{"formula": "bixbyite In2O3", "sg": "Ia-3", "case": "Ru on In's site, charge +2, spin 3/2, on the In site with 6 O at a mean 2.18 Å, about S6 symmetry, nucleus: O with 1 Ru at 1.96 Å and 3 In at 2.24 to 2.33 Å, 1.96 Å from the atom with the most spin, mean of 6 alike", "xc": "PBEsol on HSE06 geometries", "¹⁷O hyperfine coupling (A_xx + A_yy + A_zz)/3 [MHz]": -1.62, "axial component of the ¹⁷O hyperfine tensor, (A∥ − A_iso)/2 [MHz]": 3.18, "¹⁷O quadrupolar coupling constant C_Q [MHz]": -3.08, "atomic spin population (Voronoi partitioning) [electrons]": 0.116}
{"formula": "beta-Ga2O3", "sg": "C2/m", "case": "N on O's site next to a vacancy of Ga, charge +3, spin 1/2, on the Ga site with 4 O at a mean 1.84 Å and the O site with 3 Ga at a mean 1.91 Å, about Cs symmetry, nucleus: O with 1 N at 1.33 Å and 1 Ga at 1.98 Å, 1.33 Å from the atom with the most spin, mean of 2 alike", "xc": "r2SCAN on HSE06 geometries", "remark": "in a test radical the isotropic part was over 25% off the all-electron value", "¹⁷O hyperfine coupling (A_xx + A_yy + A_zz)/3 [MHz]": -36.2, "axial component of the ¹⁷O hyperfine tensor, (A∥ − A_iso)/2 [MHz]": -30.2}
{"formula": "sinoite (disilicon dinitride oxide)", "case": "silicon–oxygen divacancy (VSi–VO), charge -1, spin 1/2, about C1 symmetry, nucleus: O with 2 Si at 1.61 to 1.63 Å, 2.79 Å from the atom with the most spin", "xc": "r2SCAN on HSE06 geometries", "remark": "in a test radical the isotropic part was over 25% off the all-electron value", "¹⁷O hyperfine coupling (A_xx + A_yy + A_zz)/3 [MHz]": 3.48, "axial component of the ¹⁷O hyperfine tensor, (A∥ − A_iso)/2 [MHz]": -0.23}
{"formula": "ferroelectric orthorhombic hafnia", "case": "defect pair of a vacancy on the O sublattice and a C dopant on an O site (VO–CO), charge -1, spin 1/2, on the O site with 3 Hf at a mean 2.10 Å and the O site with 4 Hf at a mean 2.18 Å, about C1 symmetry, nucleus: O with 3 Hf at 2.05 to 2.17 Å, 3.74 Å from the atom with the most spin", "xc": "DD-PBE0 on HSE06 geometries", "remark": "this charge is never the stable one; the electron may be partly the host's own", "¹⁷O hyperfine coupling (A_xx + A_yy + A_zz)/3 [MHz]": -9.01, "axial component of the ¹⁷O hyperfine tensor, (A∥ − A_iso)/2 [MHz]": -2.64, "¹⁷O quadrupolar coupling constant C_Q [MHz]": 1.63, "atomic spin population (Voronoi partitioning) [electrons]": 0.041}
{"formula": "low quartz (silica)", "case": "Y dopant on a Si site (YSi), charge 0, spin 1/2, about C1 symmetry, nucleus: O with 1 Si at 1.58 Å and 1 Y at 2.07 Å, 2.83 Å from the atom with the most spin", "xc": "HSE06 hybrid DFT", "¹⁷O hyperfine coupling (A_xx + A_yy + A_zz)/3 [MHz]": -9.13, "axial component of the ¹⁷O hyperfine tensor, (A∥ − A_iso)/2 [MHz]": -4.72, "¹⁷O quadrupolar coupling constant C_Q [MHz]": -2.49, "EFG asymmetry parameter η": 0.20, "atomic spin population (Voronoi partitioning) [electrons]": 0.026, "site-projected net spin of s character (PAW sphere) [electrons]": 0.001}
{"formula": "α-aluminum oxide", "case": "interstitial C atom (Cᵢ), charge +1, spin 1/2, about C1 symmetry, nucleus: O with 4 Al at 1.86 to 1.91 Å, 2.36 Å from the atom with the most spin", "xc": "HSE06 hybrid DFT", "remark": "this charge is never the stable one", "¹⁷O hyperfine coupling (A_xx + A_yy + A_zz)/3 [MHz]": -13.6, "axial component of the ¹⁷O hyperfine tensor, (A∥ − A_iso)/2 [MHz]": -3.65, "atomic spin population (Voronoi partitioning) [electrons]": 0.020, "site-projected net spin of s character (PAW sphere) [electrons]": 0.002, "PAW-sphere p spin population of the atom [electrons]": 0.014}
{"formula": "HfZrO4", "sg": "Pc", "case": "La on Zr's site, polar orthorhombic phase, Hf and Zr in alternate (001) planes, charge +1, spin 1, about C1 symmetry, nucleus: O with 1 O at 2.08 Å, 1 Hf at 2.09 Å, 1 Zr at 2.13 Å and 1 La at 2.31 Å, 5.24 Å from the atom with the most spin", "xc": "HSE06 hybrid DFT", "remark": "a lower, rearranged state exists; the defect's images may have set the spin's place", "¹⁷O hyperfine coupling (A_xx + A_yy + A_zz)/3 [MHz]": -29.8, "axial component of the ¹⁷O hyperfine tensor, (A∥ − A_iso)/2 [MHz]": -43.8, "¹⁷O quadrupolar coupling constant C_Q [MHz]": -9.08, "EFG asymmetry parameter η": 0.38, "atomic spin population (Voronoi partitioning) [electrons]": 0.534, "site-projected net spin of s character (PAW sphere) [electrons]": 0.011}
{"formula": "rutile titanium dioxide", "sg": "P4₂/mnm", "case": "interstitial H atom (Hᵢ), charge 0, spin 1/2, about C1 symmetry, nucleus: O with 3 Ti at 1.88 to 2.02 Å, 2.02 Å from the atom with the most spin", "xc": "HSE06 hybrid DFT", "¹⁷O hyperfine coupling (A_xx + A_yy + A_zz)/3 [MHz]": 7.31, "axial component of the ¹⁷O hyperfine tensor, (A∥ − A_iso)/2 [MHz]": -3.40, "atomic spin population (Voronoi partitioning) [electrons]": 0.015, "site-projected net spin of s character (PAW sphere) [electrons]": -0.001, "PAW-sphere p spin population of the atom [electrons]": -0.011}
{"formula": "monoclinic ZrO2", "sg": "P21/c", "case": "As on Zr's site, charge -2, spin 1/2, about C1 symmetry, nucleus: O with 2 Zr at 1.97 to 1.98 Å, 2.61 Å from the atom with the most spin", "xc": "DD-PBE0 on HSE06 geometries", "remark": "this charge is never the stable one", "¹⁷O hyperfine coupling (A_xx + A_yy + A_zz)/3 [MHz]": -31.3, "axial component of the ¹⁷O hyperfine tensor, (A∥ − A_iso)/2 [MHz]": -4.37, "¹⁷O quadrupolar coupling constant C_Q [MHz]": 0.87, "atomic spin population (Voronoi partitioning) [electrons]": 0.039}
{"formula": "monoclinic IGZO", "sg": "P2/m", "case": "defect pair of an O interstitial and an Al dopant on a Ga site (Oᵢ–Al(Ga)), Ga and Zn ordered in rows, charge +1, spin 1/2, about Cs symmetry, nucleus: O with 1 O at 1.31 Å and 2 In at 2.27 Å, part of the defect, 1.31 Å from the atom with the most spin", "xc": "HSE06 hybrid DFT", "¹⁷O hyperfine coupling (A_xx + A_yy + A_zz)/3 [MHz]": -34.4, "axial component of the ¹⁷O hyperfine tensor, (A∥ − A_iso)/2 [MHz]": -77.1, "¹⁷O quadrupolar coupling constant C_Q [MHz]": 16.0, "EFG asymmetry parameter η": 0.75, "atomic spin population (Voronoi partitioning) [electrons]": 0.426, "site-projected net spin of s character (PAW sphere) [electrons]": 0.007}
{"formula": "wurtzite zinc oxide", "sg": "P6₃mc", "case": "interstitial N atom (Nᵢ), charge +2, spin 1/2, about Cs symmetry, nucleus: O with 1 N at 1.33 Å and 3 Zn at 2.15 to 2.20 Å, 1.33 Å from the atom with the most spin", "xc": "DD-PBE0 on HSE06 geometries", "remark": "this charge is never the stable one", "¹⁷O hyperfine coupling (A_xx + A_yy + A_zz)/3 [MHz]": -18.8, "axial component of the ¹⁷O hyperfine tensor, (A∥ − A_iso)/2 [MHz]": -30.7, "¹⁷O quadrupolar coupling constant C_Q [MHz]": -11.3, "atomic spin population (Voronoi partitioning) [electrons]": 0.158}
{"formula": "alpha-quartz GeO2", "sg": "P3121", "case": "vacancy of O, charge +1, spin 1/2, about C1 symmetry, nucleus: O with 2 Ge at 1.74 to 1.75 Å, 3.33 Å from the atom with the most spin", "xc": "HSE06 hybrid DFT", "remark": "this charge is never the stable one", "¹⁷O hyperfine coupling (A_xx + A_yy + A_zz)/3 [MHz]": -7.01, "axial component of the ¹⁷O hyperfine tensor, (A∥ − A_iso)/2 [MHz]": -0.87, "¹⁷O quadrupolar coupling constant C_Q [MHz]": -7.51, "EFG asymmetry parameter η": 0.62, "atomic spin population (Voronoi partitioning) [electrons]": 0.013, "site-projected net spin of s character (PAW sphere) [electrons]": 0.001}
{"formula": "periclase (magnesium oxide)", "case": "interstitial H atom (Hᵢ), charge 0, spin 1/2, about Td symmetry, nucleus: O with 1 H at 1.93 Å and 6 Mg at 2.06 to 2.19 Å, 1.93 Å from the atom with the most spin, mean of 4 alike", "xc": "r2SCAN on HSE06 geometries", "remark": "this charge is never the stable one; in a test radical the isotropic part was over 25% off the all-electron value", "¹⁷O hyperfine coupling (A_xx + A_yy + A_zz)/3 [MHz]": -90.1, "axial component of the ¹⁷O hyperfine tensor, (A∥ − A_iso)/2 [MHz]": -19.4}